Calculations on W2Ru2Cu3Ni (space group #69) with vdW-DF2 yield a density of states within about 0.4 eV of the Fermi level of 0.755 states/eV per atom.
Calculations on LaNi2Ge2 (space group #139) with hybrid DFT (HSE06) yield a density of states within about 0.4 eV of the Fermi level of 0.534 states/eV per atom.
With DFT (r2SCAN), we obtain for TiCr2VC2 (space group #194) (remark: doubtful) a density of states within about 0.4 eV of the Fermi level of 0.608 states/eV per atom, a spin polarisation near the Fermi level of -9.81 % and a largest spin moment on one atom of 1.696 μB.
With BEEF-vdW, we obtain for TaHf5O12 (space group C2/m) a density of states within about 0.4 eV of the Fermi level of 0.322 states/eV per atom.
With DFT (LDA), we obtain for CuMn2O4 (space group Fd-3m) (spins up-up-down-down) a density of states within about 0.4 eV of the Fermi level of 0.663 states/eV per atom, a largest spin moment on one atom of 2.248 μB and an energy relative to the parallel start of 104.9 meV per Mn atom.
Calculations on NbW3Se5Te3 (space group #156) with DFT (PBEsol) yield a density of states within about 0.4 eV of the Fermi level of 0.261 states/eV per atom.
With hybrid DFT (HSE06), we obtain for La3Ni2S6 (space group I4/mmm) a density of states within about 0.4 eV of the Fermi level of 0.167 states/eV per atom.
With DFT (PBEsol), we obtain for ScU3Cu8Si8 (space group #107) (+3% biaxial strain in the (001) plane) a density of states within about 0.4 eV of the Fermi level of 1.111 states/eV per atom, a spin polarisation near the Fermi level of 64.50 %, a largest spin moment on one atom of 1.869 μB, an energy relative to the unstrained cell of 10.61 meV/atom and a mean in-plane stress, positive in tension of 3.898 GPa.
With hybrid DFT (HSE06), we obtain for HfW4Se10 (space group #164) a density of states within about 0.4 eV of the Fermi level of 0.309 states/eV per atom.
With DFT (r2SCAN), we obtain for ruthenium(VI) oxide (RuO3) (space group #167) a density of states within about 0.4 eV of the Fermi level of 0.703 states/eV per atom.
Calculations on Ta2MoSi2C5 (space group #156) (P3m1 order with 43% unlike pairs) with DFT (LDA) yield a density of states within about 0.4 eV of the Fermi level of 0.437 states/eV per atom.
With DFT (PBEsol), we obtain for ZrPtGe (space group #62) (+0.5% biaxial strain in the (001) plane) a density of states within about 0.4 eV of the Fermi level of 0.294 states/eV per atom, an energy relative to the unstrained cell of 0.747 meV/atom and a mean in-plane stress, positive in tension of 1.573 GPa.
Calculations on CaCdCu4O6 (space group #25) (+1% biaxial strain in the (001) plane) with revTPSS yield a density of states within about 0.4 eV of the Fermi level of 0.296 states/eV per atom.
With MGGAC, we obtain for BaCa2CuSi2O8 (space group #164) a density of states within about 0.4 eV of the Fermi level of 0.184 states/eV per atom, a spin polarisation near the Fermi level of -100 % and a largest spin moment on one atom of 0.769 μB.
Calculations on TiVNi2Si4 (space group #123) (P4/mmm order with 33% unlike pairs) with DFT (r2SCAN) yield a density of states within about 0.4 eV of the Fermi level of 0.504 states/eV per atom, a spin polarisation near the Fermi level of 11.23 % and a largest spin moment on one atom of 1.008 μB.
With DFT (PBEsol), we obtain for Sr3Ta2TiO9 (space group P-3m1) a density of states within about 0.4 eV of the Fermi level of 0.219 states/eV per atom.
With hybrid DFT (HSE06), we obtain for Zn9Se8 (space group #225) (on the lattice of Co9Se8) a density of states within about 0.4 eV of the Fermi level of 0.124 states/eV per atom.
Calculations on WTiO4 (space group #109) with MVS (remark: doubtful: the average over energy may be far from the value at the Fermi level itself, and can even change the other way) yield a density of states within about 0.4 eV of the Fermi level of 0.522 states/eV per atom.
Calculations on MnCoNi14 (space group #38) with r²SCAN+rVV10 yield a density of states within about 0.4 eV of the Fermi level of 1.046 states/eV per atom, a spin polarisation near the Fermi level of -72.27 % and a largest spin moment on one atom of 3.544 μB.
Calculations on Fe5PtNi6 (space group #71) with LDA (VWN) yield a density of states within about 0.4 eV of the Fermi level of 0.932 states/eV per atom, a spin polarisation near the Fermi level of -31.52 % and a largest spin moment on one atom of 2.634 μB.
Calculations on Ba2CoPO6 (space group #225) (no spin) with DFT (PBEsol) yield a density of states within about 0.4 eV of the Fermi level of 0.710 states/eV per atom and an energy relative to the ferromagnetic start of 892.9 meV per Co atom.
Calculations on Mg5Ag6Cd (space group #71) with MS0 yield a density of states within about 0.4 eV of the Fermi level of 0.263 states/eV per atom.
With DFT (PBEsol), we obtain for spinel CuRh2S4 (space group #227) a density of states within about 0.4 eV of the Fermi level of 0.496 states/eV per atom.
With revTPSS, we obtain for TiW2CrN4 (space group #156) (P3m1 order with 9% unlike pairs) a density of states within about 0.4 eV of the Fermi level of 0.545 states/eV per atom.
With OFR2, we obtain for Nb2Co5NiAl4 (space group I4/mmm) a density of states within about 0.4 eV of the Fermi level of 0.558 states/eV per atom.
Calculations on Hf4Nb3C6 (space group #166) with DFT (r2SCAN) yield a density of states within about 0.4 eV of the Fermi level of 0.377 states/eV per atom.
With DFT (PBEsol), we obtain for Ca2TaO3 (space group #12) (remark: doubtful: it relaxed to a cell whose proportions differ from the given one's by over 8%) a density of states within about 0.4 eV of the Fermi level of 0.356 states/eV per atom.
With DFT (LDA), we obtain for Ti2Si2O7 (space group #12) (+1.5% uniaxial strain along [010]) a density of states within about 0.4 eV of the Fermi level of 0.558 states/eV per atom, a spin polarisation near the Fermi level of 55.32 % and a largest spin moment on one atom of 0.749 μB.
Calculations on NbMoO5 (space group #51) (on the lattice of IrMoO5) with DFT (PBEsol) yield a density of states within about 0.4 eV of the Fermi level of 0.267 states/eV per atom.
With PBEsol+SOC, we obtain for V2Pd2GeSi (space group #26) a density of states within about 0.4 eV of the Fermi level of 0.860 states/eV per atom, a largest spin moment on one atom of 0.921 μB and a largest orbital moment on one atom, in size of 0.009 μB.
With DFT (r2SCAN), we obtain for SrEuPd2As2 (space group #44) a density of states within about 0.4 eV of the Fermi level of 1.357 states/eV per atom, a spin polarisation near the Fermi level of 65.18 % and a largest spin moment on one atom of 6.721 μB.
With DFT (PBEsol), we obtain for Ti2NbCo8Al (space group #69) (-1% biaxial strain in the (001) plane) a density of states within about 0.4 eV of the Fermi level of 1.027 states/eV per atom, an energy relative to the unstrained cell of 2.459 meV/atom and a mean in-plane stress, positive in tension of -3.469 GPa.